{"compound": "Fe₃Co₄", "space_group": "R3, no. 146", "method": "MACE-MPA-0 (machine-learned potential)", "lowest ω_opt(Γ) (< 0 if imaginary) [cm⁻¹]": 112.5}
{"compound": "Cs₂InF₅", "space_group": "P4/mmm, no. 123", "method": "SevenNet-0 (machine-learned potential)", "lowest ω_opt(Γ) (< 0 if imaginary) [cm⁻¹]": 35.24}
{"compound": "HgAl2Po4", "space_group": "I-4", "method": "PET-MAD-S 1.6+D3(BJ) (machine-learned potential)", "lowest ω_opt(Γ) (< 0 if imaginary) [cm⁻¹]": 30.94}
{"compound": "Ca₂ScNbO₆", "space_group": "Fm3̄m, no. 225", "method": "GGA-PBEsol", "lowest ω_opt(Γ) (< 0 if imaginary) [cm⁻¹]": -230.4}
{"compound": "KLaSn₂O₆", "space_group": "P4/mmm, no. 123", "method": "MACE-MPA-0 (machine-learned potential)", "lowest ω_opt(Γ) (< 0 if imaginary) [cm⁻¹]": 48.62}
{"compound": "LaSO", "space_group": "Cmce, no. 64", "method": "GGA-PBEsol", "lowest ω_opt(Γ) (< 0 if imaginary) [cm⁻¹]": 67.51, "average electronic part of the relative permittivity": 6.071, "directionally averaged long-wavelength refractive index": 2.464}
{"compound": "K₂SeF₂Cl₄", "space_group": "I4/mmm, no. 139", "method": "SevenNet-l3i5 (machine-learned potential)", "lowest ω_opt(Γ) (< 0 if imaginary) [cm⁻¹]": -57.14}
{"compound": "LaAuS₂", "space_group": "Pnnm, no. 58", "method": "MACE-MPA-0 (machine-learned potential)", "lowest ω_opt(Γ) (< 0 if imaginary) [cm⁻¹]": 43.54}
{"compound": "Hg₂Cd₃SSe₄", "space_group": "R3m, no. 160", "method": "Stillinger-Weber (force field)", "lowest ω_opt(Γ) (< 0 if imaginary) [cm⁻¹]": 33.54}
{"compound": "Mg2Be3S4Se", "space_group": "Imm2", "method": "PET-OMAD-S (machine-learned potential)", "lowest ω_opt(Γ) (< 0 if imaginary) [cm⁻¹]": 61.29}
{"compound": "ZrGeO4", "space_group": "P21/c", "method": "MACE-MPA-0 (machine-learned potential)", "lowest ω_opt(Γ) (< 0 if imaginary) [cm⁻¹]": 61.66}
{"compound": "Cd₂Mg₂SeTe₃", "space_group": "P3m1, no. 156", "method": "MACE-MPA-0 (machine-learned potential)", "lowest ω_opt(Γ) (< 0 if imaginary) [cm⁻¹]": 24.03}
{"compound": "La₂AsTe", "space_group": "P6₃/mmc, no. 194", "method": "r²SCAN", "lowest ω_opt(Γ) (< 0 if imaginary) [cm⁻¹]": 51.54}
{"compound": "Ca₂GeO₄ (calcium orthogermanate)", "space_group": "P2₁/c, no. 14", "method": "SevenNet-0 (machine-learned potential)", "lowest ω_opt(Γ) (< 0 if imaginary) [cm⁻¹]": 57.41}
{"compound": "La₆BiSe₈", "space_group": "Fm3̄m, no. 225", "method": "r²SCAN", "lowest ω_opt(Γ) (< 0 if imaginary) [cm⁻¹]": 48.93}
{"compound": "C₁₄H₁₂N₂S₄", "space_group": "P1̄, no. 2", "system": "P = 2 GPa", "method": "MACE-MPA-0+D3(BJ) (machine-learned potential)", "lowest ω_opt(Γ) (< 0 if imaginary) [cm⁻¹]": 50.23}
{"compound": "RbGeCl3", "space_group": "Cmcm", "method": "PET-MAD-S 1.6 (machine-learned potential)", "lowest ω_opt(Γ) (< 0 if imaginary) [cm⁻¹]": -147.9}
{"compound": "Li₂NbVSe₄", "space_group": "P6̄m2, no. 187", "method": "r²SCAN", "lowest ω_opt(Γ) (< 0 if imaginary) [cm⁻¹]": 48.12}
{"compound": "Mo₂Co₃", "space_group": "R3̄m, no. 166", "method": "EAM (force field)", "lowest ω_opt(Γ) (< 0 if imaginary) [cm⁻¹]": 157.2}
{"compound": "AuCu4In3", "space_group": "P3m1", "method": "PET-OMat-S (machine-learned potential)", "lowest ω_opt(Γ) (< 0 if imaginary) [cm⁻¹]": 25.06}
{"compound": "SnGe₅Se₅Te", "space_group": "P3m1, no. 156", "method": "PET-MAD-S 1.6 (machine-learned potential)", "lowest ω_opt(Γ) (< 0 if imaginary) [cm⁻¹]": 30.38}
{"compound": "Ag₂Cu₄Al", "space_group": "Imm2, no. 44", "method": "EAM (force field)", "remark": "doubtful: it relaxed to a cell whose proportions differ from the given one's by over 8%", "lowest ω_opt(Γ) (< 0 if imaginary) [cm⁻¹]": 48.49}
{"compound": "Cu3Au-type PtCu₃", "method": "GGA-PBEsol", "lowest ω_opt(Γ) (< 0 if imaginary) [cm⁻¹]": 143.8}
{"compound": "SrP₆", "space_group": "Fddd, no. 70", "method": "GGA-PBEsol", "lowest ω_opt(Γ) (< 0 if imaginary) [cm⁻¹]": -49.82}
{"compound": "HfMnRhCu", "space_group": "P4̄2m, no. 111", "method": "PET-OMat-S (machine-learned potential)", "lowest ω_opt(Γ) (< 0 if imaginary) [cm⁻¹]": -61.61}
{"compound": "CrGa₂As₂", "space_group": "Ibam, no. 72", "method": "SevenNet-0 (machine-learned potential)", "lowest ω_opt(Γ) (< 0 if imaginary) [cm⁻¹]": 40.66}
{"compound": "PdAuCu3", "space_group": "C2/c", "method": "PET-MAD-S 1.6 (machine-learned potential)", "lowest ω_opt(Γ) (< 0 if imaginary) [cm⁻¹]": 55.95}
{"compound": "Ti₃V₂Co₃", "space_group": "Immm, no. 71", "method": "MACE-MPA-0 (machine-learned potential)", "lowest ω_opt(Γ) (< 0 if imaginary) [cm⁻¹]": 94.85}
{"compound": "CaO₆Br₂", "space_group": "C2/c, no. 15", "method": "SevenNet-0 (machine-learned potential)", "lowest ω_opt(Γ) (< 0 if imaginary) [cm⁻¹]": -35.19}
{"compound": "Hf₅Tl₂N₃", "space_group": "R3̄m, no. 166", "method": "PET-OMat-S (machine-learned potential)", "lowest ω_opt(Γ) (< 0 if imaginary) [cm⁻¹]": 38.88}
{"compound": "YMn3Al9", "space_group": "C2/m", "method": "SevenNet-0 (machine-learned potential)", "lowest ω_opt(Γ) (< 0 if imaginary) [cm⁻¹]": -63.48}
{"compound": "Hf4FeGa", "space_group": "P4/mcc", "method": "SevenNet-0 (machine-learned potential)", "lowest ω_opt(Γ) (< 0 if imaginary) [cm⁻¹]": 65.33}